Calculated properties

[SG4] HgTl2SiSe4 (space group I-42m): volume = 26.0 Å³ per atom
[GGA-PBEsol] Sn2Pd3Au2 (space group C2/m), Cd at the Au position, sublattice concentration 1/8: substitution energy = -0.11 eV
[HSE] Pd4HfSc3 (space group R-3m), W at the Hf position, sublattice concentration 1/4: density of states within about 0.4 eV of the Fermi level = 0.554 states/eV per atom
[r²SCAN+D3(BJ)] SnTi2HfS8 (space group P3m1), As at the S position (site 6 of 8), sublattice concentration 1/24: calculated gap between filled and empty levels = 0.000 eV
[BEEF-vdW] TiMoS2Se2 (space group Pm), neutral Ti-on-Mo antisite (next to 5 S and 1 Se), 24-atom cell: density of states within about 0.4 eV of the Fermi level = 0.434 states/eV per atom
[HSE] Hg2Cd3S4Se (space group I-4m2), (100) surface plane, d_slab = 6.3 Å: calculated band gap = 1.83 eV
[LDA] Hg4Cd3Te7 (space group Cm), Ag at the Hg position (site 2 of 4), sublattice concentration 1/8: calculated gap between filled and empty levels = 0.000 eV
[HSE] GdO2 (space group C2/m), (010) surface plane, d_slab = 5.8 Å: electron affinity = 1.07 eV
[r²SCAN+rVV10] Ti2Te2P (space group R-3m), two-dimensional (2D) nanosheet, 1L nanosheet: density of states within about 0.2 eV of the Fermi level = 0.397 states/eV per atom
[r²SCAN+SOC] PdPtLa2 (space group R-3m), (11-20) surface plane, d_slab = 8.4 Å (remark: doubtful: it includes the strain energy of another functional's geometry): surface energy = 1.03 J/m²
[r²SCAN] Ge6SSeTe4 (space group P3m1), Sn at the Ge position (site 3 of 6), 16.7% Sn-doped: calculated widest gap near the Fermi level = 0.267 eV, calculated gap between filled and empty levels = 0.267 eV
[PET-OMat-S (machine-learned potential)] MoNiAs (space group P-62m), (10-10) surface, 10.3 Å film: surface energy = 1.55 J/m²
[DD-r²SCANH] Zn3S2Se (space group P21): calculated widest gap near the Fermi level = 3.471 eV, calculated gap between filled and empty levels = 3.471 eV
[DD-RSH-CAM] cesium peroxide (space group Cmce), P at the O position, sublattice concentration 1/16: calculated widest gap near the Fermi level = 2.865 eV, calculated gap between filled and empty levels = 2.865 eV, net spin moment of the cell = 1 μB, largest spin moment on one atom = 0.189 μB
[optB88-vdW] SnPdSe3 (space group P21/m): formation energy = -0.30 eV per atom
[rev-vdW-DF2] CoMoTiHf (space group F-43m), (110) surface plane, d_slab = 8.8 Å: density of states within about 0.2 eV of the Fermi level = 1.186 states/eV per atom
[HISS] CuPt4Co3 (space group P4/mmm), (110) surface plane, d_slab = 5.7 Å (remark: doubtful: the cells may be in different spin or electronic states, so their differences needn't come from the stated change): density of states within about 0.2 eV of the Fermi level = 0.351 states/eV per atom, spin polarisation near the Fermi level = -35.59 %, largest spin moment on one atom = 2.642 μB
[LDA] Al8Cu4Rh3Co (space group Imm2) (remark: doubtful: it includes the strain energy of another functional's geometry): energy of mixing from RhCuAl2 and CoCuAl2 in the Cmme structure = 5.089 meV/atom
[DD-RSH-CAM] In2Sc3YN6 (space group C2): calculated widest gap near the Fermi level = 2.875 eV, calculated gap between filled and empty levels = 2.875 eV
[GGA-PBEsol] YInSnBr6 (space group P312), (11-20) surface, 3.7 Å film: electron affinity = 3.67 eV
[GGA-PBEsol] L12 TiCo3 (space group Pm-3m), Mg substituting for Ti, 1 in 8: mean distance from the doped site to its 12 nearest neighbours = 2.534 Å
[GGA-PBEsol] LaZnGa3 (space group P21/m), (001) surface, 22.8 Å film: density of states within about 0.2 eV of the Fermi level = 0.348 states/eV per atom
[HSE] Ni3Si4 (space group R-3m), Sn at the Si position (6-fold site), sublattice concentration 1/16: substitution energy = 0.28 eV
[r²SCAN] Fe2Co2PtNi (space group P-3m1), (10-10) surface, 14.0 Å film: work function = 4.34 eV
[MS-PBEl] BiCuBa2O6 (space group I4/mmm), Cd at the Cu position, sublattice concentration 1/4 (remark: doubtful): net spin moment of the cell = 0.001 μB, largest spin moment on one atom = 0.001 μB
[mTASK] MgSnP, (100) film, about 9 Å thick (on the ordered crystal's own axes) (remark: doubtful): density of states within about 0.2 eV of the Fermi level = 0.274 states/eV per atom
[PET-OMat-S (machine-learned potential)] BiAuCs2 (space group Cmcm), neutral vacancy on the Bi sublattice, 32-atom simulation cell, with respect to the elemental phases: formation energy = 1.81 eV
[GGA-PBEsol] Sn2CdPbTe2Se2 (space group Pmmm) (remark: doubtful: the cell and its end members may not have kept one structure): energy of mixing from PbCdSn2Se4 and PbCdSn2Te4 in the Pmmm structure = 40.30 meV/atom
[vdW-DF2] TiScMgS4 (space group Imma), F at the S position (next to 1 Mg, 1 Sc and 2 Ti), 12.5% F-doped: density of states within about 0.4 eV of the Fermi level = 0.452 states/eV per atom, spin polarisation near the Fermi level = 43.94 %, net spin moment of the cell = 2.909 μB, largest spin moment on one atom = 1.046 μB
[revTPSS] AlNaSe2 (space group I-42d), (110) surface plane, d_slab = 4.7 Å: calculated smallest direct gap = 3.244 eV
[optB88-vdW] Ga3PAs2 (space group Cmc21), (110) surface plane, d_slab = 11.6 Å: electron affinity = 3.85 eV
[r²SCAN+rVV10] betaII-lithium manganese silicate, Bi at the Mn position, sublattice concentration 1/4: net spin moment of the cell = 16 μB, largest spin moment on one atom = 4.244 μB